Relaxed structures from a DFT study of Sb on As's site at the Ga core of the perfect 60° dislocation in GaAs (F-43m)

They can include metastable forms and reference structures, such as a clean host or a free molecule. Learned potentials proposed many of the starting structures, and made any amorphous part.

The defect in the dipole's cell (As287Ga288Sb), relaxed in r2SCAN:
576
Lattice="18.9511 -19.7375 -0.8986 22.6495 19.7375 0.508 0 0 16.0337" pbc="T T T"
As 24.817 -0.432 -0.214
As 23.011 -3.709 0.016
Ga 18.335 -2.879 0.001
Ga 25.316 -2.872 0.021
Ga 23.179 -6.173 0.144
As 16.1 -3.753 0.088
As 20.654 -16.859 0.209
Ga 23.033 -16.026 0.206
As 23.194 -13.559 0.236
As 25.608 -10.276 0.233
Ga 20.93 -9.453 0.224
As 20.873 -6.992 0.165
As 27.957 -6.923 0.211
Ga 16.27 -6.192 0.224
As 30.331 -3.436 0.203
Ga 16.135 -16.034 0.268
As 16.281 -13.58 0.325
Ga 25.557 -12.767 0.253
Ga 18.585 -12.74 0.266
As 18.626 -10.285 0.267
Ga 27.954 -9.441 0.273
Ga 30.298 -5.993 0.278
Ga 14.077 -9.475 0.385
As 14.015 -7.054 0.391
Ga 11.644 -3.02 0.419
As 11.137 -0.645 0.39
As 11.794 -10.28 0.509
Ga 32.874 -2.735 0.499
Ga 9.474 -6.373 0.62
As 7.162 -7.054 0.724
As 9.471 -3.99 0.745
As 40.435 -0.435 0.662
As 33.503 -0.312 0.735
Ga 35.921 0.451 0.694
As 36.471 2.872 0.834
Ga 5.171 -2.858 0.876
Ga 1.206 0.443 1.047
Ga 32.248 3.984 0.973
Ga 34.459 7.055 0.957
As 5.714 -0.442 1.073
Ga 8.14 0.328 1.067
As 8.825 2.742 1.139
Sb 29.902 3.006 1.065
As 32.15 6.366 1.053
Ga 27.557 7.069 1.237
Ga 29.814 10.276 1.16
Ga 11.357 3.45 1.266
As 11.315 6.002 1.252
Ga 13.65 6.924 1.328
As 13.656 9.446 1.278
As 27.522 9.491 1.254
Ga 25.331 13.59 1.339
Ga 25.441 3.745 1.406
As 18.401 6.153 1.409
As 25.307 6.189 1.351
Ga 20.707 6.983 1.403
As 20.667 9.445 1.376
Ga 16 10.273 1.35
Ga 22.971 10.282 1.35
As 23.027 12.739 1.38
As 16.062 12.762 1.356
Ga 18.423 13.558 1.398
As 25.504 16.041 1.419
As 14.443 -0.545 1.546
As 16.247 2.834 1.464
As 23.205 2.861 1.503
Ga 18.548 3.687 1.493
As 18.623 16.023 1.459
Ga 20.998 16.866 1.466
Ga 16.671 0.385 1.671
Ga 23.611 0.422 1.744
As 21.357 -0.441 1.757
As 28.237 -0.409 1.81
As 19.517 -3.718 2.028
Ga 21.791 -2.882 1.991
As 26.584 -3.683 2.07
Ga 14.931 -2.93 2.074
Ga 28.925 -2.809 2.14
Ga 19.547 -16.022 2.221
Ga 22.043 -12.736 2.241
As 22.092 -10.272 2.23
Ga 24.421 -9.461 2.227
As 17.421 -7.014 2.229
As 24.381 -6.988 2.165
Ga 19.698 -6.172 2.162
Ga 26.706 -6.155 2.191
Ga 30.295 0.712 2.185
As 17.212 -16.882 2.258
As 19.714 -13.564 2.262
Ga 15.186 -12.731 2.345
As 29.118 -10.318 2.297
Ga 17.486 -9.46 2.277
As 31.475 -6.886 2.313
As 15.202 -10.296 2.375
Ga 12.87 -6.266 2.413
As 12.748 -3.853 2.402
Ga 10.639 -9.524 2.537
Ga 33.853 -6.121 2.456
As 34.017 -3.635 2.506
As 10.613 -7.126 2.597
Ga 36.455 -2.86 2.57
As 36.982 -0.43 2.684
Ga 39.364 0.423 2.675
Ga 6.074 -6.21 2.752
Ga 8.461 -3.098 2.792
Ga 32.626 0.713 2.819
As 6.159 -3.779 2.854
Ga 35.484 3.781 2.871
As 35.544 6.207 2.941
As 2.277 -0.415 3.045
As 33.192 3.079 2.982
As 9.052 -0.731 3.094
Ga 4.656 0.435 3.075
As 5.211 2.863 3.107
Ga 7.657 3.619 3.138
Ga 30.996 7.103 3.082
As 30.964 9.507 3.141
Ga 28.712 3.899 3.217
As 7.762 6.111 3.163
As 28.711 6.307 3.227
Ga 10.14 6.89 3.235
As 12.666 2.704 3.309
As 24.111 9.456 3.346
Ga 12.487 10.32 3.262
Ga 26.392 10.306 3.273
As 26.424 12.741 3.325
Ga 13.143 0.233 3.427
As 26.56 2.9 3.437
Ga 14.984 3.636 3.425
As 14.876 6.123 3.356
As 21.878 6.161 3.412
Ga 17.203 6.967 3.399
Ga 24.156 7.007 3.361
As 17.177 9.445 3.363
Ga 19.506 10.265 3.381
As 19.57 12.731 3.399
Ga 21.9 13.566 3.393
Ga 24.434 16.891 3.439
As 19.759 2.858 3.522
Ga 22.033 3.704 3.492
As 22.098 16.024 3.459
As 17.894 -0.447 3.724
Ga 20.153 0.411 3.719
As 24.808 -0.441 3.794
Ga 27.028 0.486 3.755
As 23.008 -3.713 4.027
Ga 18.334 -2.881 4.01
Ga 25.313 -2.878 4.031
As 16.098 -3.755 4.096
As 20.655 -16.859 4.217
Ga 23.034 -16.026 4.215
As 23.194 -13.559 4.245
As 25.608 -10.276 4.242
Ga 20.929 -9.454 4.233
As 20.872 -6.994 4.174
As 27.956 -6.923 4.22
Ga 16.267 -6.195 4.233
Ga 23.177 -6.176 4.154
As 30.335 -3.438 4.209
Ga 16.143 -16.034 4.279
As 16.283 -13.58 4.335
Ga 25.557 -12.767 4.262
Ga 18.586 -12.74 4.274
As 18.625 -10.285 4.276
Ga 27.954 -9.442 4.283
Ga 30.299 -5.994 4.288
Ga 14.071 -9.481 4.393
As 14.012 -7.06 4.399
Ga 11.644 -3.02 4.427
As 11.137 -0.645 4.399
As 11.786 -10.291 4.518
Ga 32.886 -2.743 4.509
Ga 9.474 -6.372 4.629
As 7.162 -7.053 4.731
As 40.435 -0.435 4.671
Ga 35.951 0.442 4.713
As 9.47 -3.99 4.754
As 33.553 -0.332 4.771
Ga 5.171 -2.857 4.884
As 36.486 2.866 4.852
Ga 32.139 3.97 5.009
Ga 34.448 7.041 4.965
As 5.714 -0.442 5.081
Ga 8.141 0.328 5.075
Ga 1.207 0.443 5.055
As 8.826 2.742 5.147
As 32.134 6.357 5.064
As 29.901 3.112 5.165
Ga 27.557 7.081 5.245
Ga 29.814 10.277 5.167
Ga 11.356 3.45 5.274
As 11.315 6.002 5.26
Ga 13.649 6.924 5.337
As 13.656 9.446 5.286
As 27.519 9.5 5.263
Ga 25.33 13.59 5.346
Ga 25.421 3.741 5.431
As 18.401 6.153 5.417
As 25.309 6.187 5.361
Ga 20.706 6.983 5.412
As 20.666 9.445 5.384
Ga 16 10.273 5.358
Ga 22.971 10.282 5.357
As 23.026 12.739 5.388
As 16.062 12.761 5.365
Ga 18.423 13.558 5.406
As 25.504 16.041 5.427
As 16.247 2.834 5.472
As 23.191 2.858 5.52
Ga 18.548 3.687 5.501
As 18.623 16.022 5.467
Ga 20.999 16.866 5.474
As 14.443 -0.545 5.554
Ga 16.671 0.385 5.68
As 21.355 -0.443 5.767
As 28.274 -0.356 5.805
Ga 23.61 0.419 5.754
As 19.516 -3.718 6.037
Ga 21.79 -2.883 6.001
As 26.602 -3.657 6.079
Ga 14.931 -2.93 6.082
Ga 28.947 -2.771 6.14
Ga 30.277 0.9 6.069
Ga 19.552 -16.021 6.232
As 22.096 -10.268 6.239
Ga 24.425 -9.454 6.236
As 17.42 -7.015 6.238
As 24.388 -6.977 6.174
Ga 19.697 -6.173 6.17
Ga 26.715 -6.137 6.199
As 17.218 -16.882 6.269
As 19.717 -13.563 6.271
Ga 22.046 -12.733 6.25
As 29.119 -10.318 6.306
Ga 17.485 -9.46 6.285
As 31.476 -6.887 6.322
Ga 15.186 -12.729 6.353
As 15.201 -10.295 6.383
Ga 12.87 -6.266 6.421
As 12.749 -3.853 6.41
Ga 10.64 -9.523 6.545
Ga 33.854 -6.124 6.467
As 34.019 -3.641 6.521
As 10.614 -7.125 6.605
Ga 36.457 -2.863 6.581
As 36.995 -0.436 6.705
Ga 39.373 0.422 6.69
Ga 6.074 -6.209 6.76
Ga 8.461 -3.097 6.8
Ga 32.583 0.728 6.789
As 6.158 -3.777 6.862
Ga 35.473 3.789 6.867
As 35.544 6.211 6.949
As 33.18 3.085 6.978
As 9.051 -0.73 7.103
As 2.278 -0.414 7.053
Ga 4.657 0.436 7.084
As 5.213 2.863 7.115
Ga 7.658 3.619 7.146
Ga 30.995 7.115 7.092
Ga 28.757 3.909 7.172
As 7.763 6.112 7.172
As 28.714 6.316 7.23
Ga 10.14 6.89 7.244
As 30.964 9.516 7.15
As 12.664 2.704 7.317
Ga 12.487 10.319 7.271
Ga 26.39 10.311 7.283
As 26.423 12.745 7.334
Ga 13.142 0.233 7.436
As 26.593 2.917 7.433
Ga 14.982 3.636 7.432
As 14.875 6.123 7.364
As 21.877 6.162 7.421
Ga 17.202 6.968 7.407
Ga 24.155 7.009 7.367
As 17.177 9.445 7.371
As 24.109 9.458 7.354
Ga 19.506 10.265 7.388
As 19.57 12.731 7.407
Ga 21.9 13.566 7.401
Ga 24.434 16.892 7.446
As 19.754 2.858 7.533
Ga 22.025 3.705 7.505
As 22.099 16.024 7.468
As 17.894 -0.447 7.733
Ga 20.152 0.411 7.728
As 24.822 -0.43 7.8
Ga 27.042 0.504 7.753
As 23.014 -3.707 8.034
Ga 18.334 -2.881 8.019
Ga 25.319 -2.868 8.039
As 16.098 -3.755 8.105
As 20.661 -16.859 8.226
Ga 23.037 -16.025 8.223
Ga 20.93 -9.452 8.241
As 20.875 -6.991 8.182
As 27.958 -6.918 8.228
Ga 16.268 -6.195 8.242
Ga 23.181 -6.171 8.162
As 30.337 -3.431 8.215
Ga 16.135 -16.034 8.283
As 16.282 -13.58 8.342
As 23.196 -13.557 8.253
Ga 25.558 -12.765 8.27
Ga 18.586 -12.74 8.282
As 18.626 -10.284 8.284
As 25.609 -10.273 8.25
Ga 27.955 -9.438 8.291
Ga 30.3 -5.989 8.295
Ga 14.071 -9.481 8.402
As 14.012 -7.059 8.408
Ga 11.644 -3.02 8.435
As 11.137 -0.645 8.407
As 11.786 -10.29 8.526
Ga 32.879 -2.735 8.515
Ga 9.475 -6.371 8.637
As 7.161 -7.05 8.74
As 40.442 -0.438 8.684
Ga 35.924 0.446 8.71
As 9.47 -3.989 8.762
As 33.51 -0.315 8.754
Ga 5.171 -2.857 8.893
As 36.472 2.869 8.85
Ga 32.144 3.969 9.013
Ga 34.447 7.042 8.974
As 5.714 -0.441 9.09
Ga 8.141 0.329 9.085
Ga 1.211 0.443 9.066
As 29.909 3.104 9.138
As 32.133 6.357 9.07
As 8.826 2.743 9.156
Ga 27.557 7.082 9.25
Ga 29.813 10.281 9.176
Ga 11.357 3.45 9.283
As 11.315 6.002 9.269
Ga 13.65 6.924 9.346
As 13.656 9.446 9.296
As 27.519 9.501 9.269
Ga 25.436 3.746 9.428
As 18.399 6.154 9.425
As 25.309 6.192 9.367
Ga 20.704 6.985 9.419
As 20.665 9.446 9.392
Ga 16.001 10.271 9.368
Ga 22.969 10.284 9.365
As 23.026 12.741 9.396
As 16.064 12.759 9.375
Ga 18.424 13.556 9.416
Ga 25.329 13.594 9.354
As 25.503 16.044 9.436
As 16.243 2.834 9.48
As 23.202 2.863 9.521
Ga 18.541 3.688 9.508
As 18.625 16.019 9.478
Ga 21 16.864 9.484
As 14.442 -0.546 9.563
Ga 16.67 0.385 9.688
As 21.362 -0.439 9.774
As 28.275 -0.35 9.811
Ga 23.618 0.425 9.76
As 19.519 -3.716 10.045
Ga 21.794 -2.88 10.008
As 26.604 -3.652 10.087
Ga 14.931 -2.93 10.091
Ga 28.949 -2.765 10.149
Ga 30.274 0.909 10.095
Ga 19.553 -16.02 10.236
As 22.097 -10.266 10.247
Ga 24.426 -9.451 10.244
As 17.422 -7.013 10.246
As 24.39 -6.975 10.182
Ga 19.699 -6.17 10.178
Ga 26.717 -6.133 10.208
As 17.22 -16.883 10.269
As 19.718 -13.562 10.278
Ga 22.046 -12.732 10.258
As 29.119 -10.316 10.314
Ga 17.487 -9.459 10.293
As 31.476 -6.883 10.33
Ga 15.188 -12.728 10.36
As 15.202 -10.294 10.391
Ga 12.87 -6.265 10.429
As 12.749 -3.853 10.418
Ga 33.854 -6.12 10.474
As 34.017 -3.635 10.525
Ga 10.64 -9.522 10.553
As 10.614 -7.124 10.614
Ga 36.455 -2.861 10.587
As 36.981 -0.432 10.702
Ga 39.364 0.422 10.693
Ga 6.074 -6.208 10.769
Ga 8.461 -3.097 10.808
Ga 32.58 0.734 10.801
As 6.159 -3.777 10.871
Ga 35.475 3.791 10.873
As 33.182 3.089 10.985
As 35.546 6.213 10.956
As 9.052 -0.73 11.111
As 2.279 -0.415 11.065
Ga 4.657 0.436 11.094
As 5.213 2.864 11.125
Ga 28.757 3.909 11.137
Ga 30.995 7.117 11.096
Ga 7.658 3.62 11.156
As 7.763 6.113 11.18
As 28.715 6.316 11.232
As 30.965 9.518 11.158
As 12.665 2.704 11.326
Ga 10.141 6.891 11.253
Ga 12.487 10.322 11.279
Ga 26.388 10.316 11.286
As 26.423 12.749 11.34
Ga 13.143 0.233 11.444
As 26.593 2.921 11.436
Ga 14.983 3.636 11.442
As 14.876 6.123 11.373
As 21.875 6.163 11.427
Ga 17.202 6.967 11.416
Ga 24.153 7.012 11.373
As 17.177 9.445 11.381
As 24.108 9.461 11.361
Ga 19.506 10.265 11.398
As 19.571 12.73 11.417
Ga 21.9 13.566 11.411
As 19.75 2.858 11.535
Ga 22.019 3.707 11.502
As 22.099 16.023 11.478
Ga 24.434 16.891 11.457
As 17.895 -0.446 11.74
Ga 20.154 0.412 11.734
As 24.827 -0.427 11.81
Ga 27.047 0.508 11.764
As 23.016 -3.705 12.042
Ga 18.334 -2.88 12.026
Ga 25.322 -2.865 12.047
As 16.099 -3.754 12.113
As 20.654 -16.858 12.235
Ga 23.033 -16.025 12.232
Ga 20.932 -9.45 12.249
As 20.876 -6.99 12.19
As 27.959 -6.917 12.236
Ga 16.268 -6.194 12.249
Ga 23.182 -6.169 12.17
As 30.337 -3.428 12.225
Ga 16.148 -16.033 12.284
As 16.285 -13.579 12.349
As 23.195 -13.557 12.262
Ga 25.558 -12.765 12.278
Ga 18.588 -12.738 12.29
As 18.628 -10.283 12.292
As 25.609 -10.273 12.258
Ga 27.954 -9.437 12.299
Ga 30.299 -5.986 12.304
Ga 14.072 -9.479 12.41
As 14.013 -7.058 12.416
Ga 11.644 -3.019 12.444
As 11.137 -0.644 12.416
As 11.788 -10.288 12.534
Ga 32.879 -2.733 12.522
Ga 9.475 -6.371 12.645
As 7.162 -7.051 12.749
As 40.433 -0.435 12.69
Ga 35.924 0.445 12.716
As 9.471 -3.989 12.77
As 33.512 -0.314 12.76
As 36.492 2.866 12.845
Ga 5.172 -2.858 12.901
Ga 32.143 3.977 13.017
Ga 34.451 7.045 12.982
As 5.715 -0.442 13.099
Ga 8.141 0.328 13.093
Ga 1.206 0.444 13.073
As 29.907 3.107 13.103
As 32.136 6.363 13.076
As 8.826 2.742 13.165
Ga 27.552 7.096 13.247
Ga 29.815 10.279 13.186
Ga 11.357 3.45 13.292
As 11.315 6.002 13.277
As 13.656 9.447 13.303
As 27.517 9.51 13.272
Ga 25.407 3.748 13.418
As 18.401 6.153 13.434
As 25.307 6.194 13.372
Ga 13.65 6.924 13.354
Ga 20.706 6.984 13.428
As 20.667 9.445 13.402
Ga 16 10.273 13.376
Ga 22.971 10.283 13.375
As 23.027 12.739 13.406
As 16.063 12.762 13.383
Ga 18.423 13.559 13.424
Ga 25.331 13.59 13.365
As 25.504 16.041 13.445
As 16.247 2.835 13.489
As 23.181 2.859 13.519
Ga 18.548 3.687 13.518
As 18.622 16.023 13.486
Ga 20.997 16.866 13.492
As 14.443 -0.545 13.571
Ga 16.671 0.386 13.696
As 21.36 -0.441 13.781
As 28.286 -0.341 13.827
Ga 23.615 0.424 13.766
Ga 21.792 -2.881 14.015
As 19.518 -3.716 14.053
As 26.607 -3.65 14.096
Ga 14.931 -2.93 14.099
Ga 19.547 -16.021 14.247
As 24.391 -6.974 14.19
Ga 19.699 -6.17 14.186
Ga 26.717 -6.132 14.217
Ga 28.952 -2.761 14.161
Ga 30.266 0.945 14.156
As 17.211 -16.881 14.283
As 19.716 -13.562 14.287
Ga 22.045 -12.733 14.267
As 22.096 -10.267 14.255
As 29.119 -10.318 14.321
Ga 17.488 -9.457 14.301
Ga 24.426 -9.451 14.252
As 17.422 -7.012 14.254
As 31.475 -6.885 14.337
Ga 15.191 -12.725 14.368
As 15.205 -10.291 14.399
Ga 12.871 -6.265 14.438
As 12.749 -3.853 14.427
Ga 33.852 -6.119 14.482
As 34.013 -3.633 14.534
Ga 10.64 -9.522 14.562
As 10.614 -7.124 14.622
Ga 36.451 -2.86 14.597
As 36.975 -0.429 14.712
Ga 39.36 0.424 14.703
Ga 6.074 -6.21 14.778
Ga 8.461 -3.098 14.817
Ga 32.585 0.743 14.802
As 6.159 -3.779 14.88
Ga 35.507 3.795 14.864
As 33.225 3.09 14.964
Ga 28.687 3.945 15.034
As 35.551 6.216 14.963
As 9.052 -0.731 15.12
As 2.277 -0.415 15.071
Ga 4.656 0.436 15.101
As 5.211 2.863 15.132
Ga 31 7.108 15.106
Ga 7.657 3.619 15.163
As 7.763 6.112 15.188
As 28.707 6.336 15.23
As 30.966 9.512 15.168
As 12.666 2.704 15.334
Ga 10.14 6.89 15.26
Ga 12.487 10.321 15.287
Ga 26.392 10.306 15.301
As 26.558 2.914 15.418
As 14.876 6.123 15.382
As 21.878 6.161 15.437
Ga 17.203 6.968 15.425
Ga 24.156 7.009 15.383
As 17.177 9.445 15.389
As 24.11 9.458 15.371
Ga 19.507 10.265 15.406
As 19.571 12.731 15.424
As 26.425 12.742 15.352
Ga 21.9 13.566 15.419
Ga 13.143 0.233 15.452
As 19.758 2.858 15.548
Ga 14.984 3.636 15.45
Ga 22.03 3.705 15.518
As 22.098 16.023 15.485
Ga 24.434 16.891 15.465
As 17.895 -0.446 15.748
Ga 20.154 0.412 15.743
Ga 27.038 0.499 15.764
